crystal & method & remark & result \\
\hline
single N-for-O substitution in amorphous-phase Ga₂O₃ & HSE06 (relaxed in HSE06) & a learned potential made the glass; not checked against measurements, and a related check on crystals missed & σ of ε(+1/-1) over sites 0.25 eV; σ of ε(+1/0) over sites 0.51 eV; σ of ε(0/-1) over sites 0.20 eV; std. dev. among sites of the +1/-1 transition energy level w.r.t. the VBM 0.28 eV; std. dev. among sites of the +1/0 transition energy level w.r.t. the VBM 0.53 eV; std. dev. among sites of the 0/-1 transition energy level w.r.t. the VBM 0.23 eV \\
interstitial H in amorphous In-Ga-Zn-O with an In:Ga:Zn atomic ratio of 1:3:2 & HSE06 (relaxed in HSE06) & a learned potential made the glass; not checked against measurements; the RPA puts such levels lower in energy; some of its traps are shallow in r2SCAN, and may ionise in a larger cell & σ of ε(+1/-1) over sites 0.17 eV; site-to-site standard deviation of the +1/-1 thermodynamic transition level, allowing any energy-lowering hop in each charge state 0.17 eV \\
an O vacancy holding two H in amorphous In-Ga-Zn oxide (In:Ga:Zn = 2:1:1) & HSE06 (relaxed in HSE06) & a learned potential made the glass; not checked against measurements; the RPA puts such levels lower in energy & σ of ε(+2/0) over sites 0.19 eV; site-to-site standard deviation of the +2/0 thermodynamic transition level, allowing any energy-lowering hop in each charge state 0.25 eV \\
H_O (one H on an O site) in amorphous InGaZnO₄ & r2SCAN & a learned potential made the glass; not checked against measurements; the RPA puts such levels lower in energy; leaves out sites that trap nothing; some of its traps are shallow in r2SCAN, and may ionise in a larger cell & σ of ε(+1/-1) over sites 0.24 eV; site-to-site standard deviation of the +1/-1 thermodynamic transition level, allowing any energy-lowering hop in each charge state 0.25 eV \\
F on O's site in amorphous In-Ga-Zn oxide (In:Ga:Zn = 5:1:6) & HISS & a learned potential made the glass; not checked against measurements; some sites trap no further electrons; some of its traps are shallow in r2SCAN, and may ionise in a larger cell & σ of ε(+1/-1) over sites 0.30 eV \\
an O vacancy holding two H in amorphous In-Zn oxide (In:Zn = 1:2) & HSE06 (relaxed in HSE06) & a learned potential made the glass; not checked against measurements; the RPA puts such levels lower in energy & σ of ε(+2/0) over sites 0.17 eV; site-to-site standard deviation of the +2/0 thermodynamic transition level, allowing any energy-lowering hop in each charge state 0.18 eV \\
amorphous indium zinc oxide (1:3 In:Zn) with one O replaced by N & HSE06 & a learned potential made the glass; not checked against measurements, and a related check on crystals missed; a single hole may be bound too weakly & σ of ε(+1/0) over sites 0.41 eV; σ of ε(0/-1) over sites 0.29 eV; std. dev. among sites of the +1/0 transition energy level w.r.t. the VBM 0.43 eV; std. dev. among sites of the 0/-1 transition energy level w.r.t. the VBM 0.29 eV \\
interstitial H in amorphous In-Zn oxide (In:Zn = 5:1) & HSE06 & a learned potential made the glass; not checked against measurements; the RPA puts such levels lower in energy; some of its traps are shallow in r2SCAN, and may ionise in a larger cell & σ of ε(+1/-1) over sites 0.22 eV; site-to-site standard deviation of the +1/-1 thermodynamic transition level, allowing any energy-lowering hop in each charge state 0.20 eV \\
amorphous gallium zinc oxide (1:5 Ga:Zn) with one O replaced by Cl & HSE06 & a learned potential made the glass; not checked against measurements; some of its traps are shallow in r2SCAN, and may ionise in a larger cell & σ of ε(+1/-1) over sites 0.44 eV \\
interstitial hydrogen in amorphous indium zinc oxide (In:Zn = 1:5) & HSE06 (relaxed in HSE06) & a learned potential made the glass; not checked against measurements; the RPA puts such levels lower in energy; some of its traps are shallow in r2SCAN, and may ionise in a larger cell & σ of ε(+1/-1) over sites 0.22 eV; site-to-site standard deviation of the +1/-1 thermodynamic transition level, allowing any energy-lowering hop in each charge state 0.26 eV \\
two H trapped at one O vacancy in amorphous In–Ga–O with an In:Ga cation ratio of 1:5 & r2SCAN & a learned potential made the glass; not checked against measurements; the RPA puts such levels lower in energy & σ of ε(+2/0) over sites 0.26 eV; site-to-site standard deviation of the +2/0 thermodynamic transition level, allowing any energy-lowering hop in each charge state 0.28 eV \\
single hydrogen atom at an oxygen vacancy site in amorphous In-Ga-Zn oxide, cation ratio In:Ga:Zn = 1:1:2 & DD-PBE0 & a learned potential made the glass; not checked against measurements; some of its traps are shallow in r2SCAN, and may ionise in a larger cell & σ of ε(+1/-1) over sites 0.26 eV; site-to-site standard deviation of the +1/-1 thermodynamic transition level, allowing any energy-lowering hop in each charge state 0.29 eV \\
Cl on O's site in amorphous In-Zn oxide (In:Zn = 2:1) & DD-PBE0 & a learned potential made the glass; not checked against measurements; some sites trap no further electrons; some of its traps are shallow in r2SCAN, and may ionise in a larger cell & σ of ε(+1/-1) over sites 0.43 eV \\
a-InGaZnO (In:Ga:Zn = 3:1:1) with one O atom replaced by Cl & HSE06 (relaxed in HSE06) & a learned potential made the glass; not checked against measurements; some sites trap no further electrons; some of its traps are shallow in r2SCAN, and may ionise in a larger cell & σ of ε(+1/-1) over sites 0.36 eV \\
oxygen vacancy in amorphous gallium–zinc oxide (Ga:Zn atomic ratio 2:1) & HSE06 & a learned potential made the glass; not checked against measurements; the RPA puts such levels lower in energy & σ of ε(+2/0) over sites 0.30 eV; site-to-site standard deviation of the +2/0 thermodynamic transition level, allowing any energy-lowering hop in each charge state 0.35 eV; SD over sites of the +2/0 charge transition level, without a site change between charge states 0.29 eV \\
a-InGaZnO (In:Ga:Zn = 10:1:1) with one O atom replaced by N & HISS & a learned potential made the glass; not checked against measurements, and a related check on crystals missed; a single hole may be bound too weakly & σ of ε(+1/0) over sites 0.33 eV; σ of ε(0/-1) over sites 0.51 eV; std. dev. among sites of the +1/0 transition energy level w.r.t. the VBM 0.31 eV; std. dev. among sites of the 0/-1 transition energy level w.r.t. the VBM 0.52 eV \\